amorphous Ga-Zn mixed oxide with a molar Ga-to-Zn ratio of 1:1, Zn atom (bonded to 4 O; 3.61 Å from the defect) at an O vacancy (charge 0; the missing O was bonded to 1 Ga and 2 Zn; nearest metals Ga at 1.5 Å, Zn at 1.6 Å, Zn at 1.7 Å, Zn at 3.5 Å and Zn at 3.6 Å) | LAK on r2SCAN geometries (remark: such values missed their lab check; a learned potential made the glass) | C_Q (e²qQ/h) of ⁶⁷Zn: 23.9 MHz